Simulation summary

PBEsol at r2SCAN's lattice gives C incorporated on the As sublattice complexed with O incorporated on the As sublattice in zinc blende aluminum arsenide (charge state 0, Cs symmetry) (remark: further local modes may be missing) a length of the shortest C–Al bond at the defect center in a supercell of 64 lattice sites with single-k-point sampling of 1.960 Å and an average O–Al bond length (3 bonds of the defect O, 64-site supercell, single k-point) of 1.931 Å.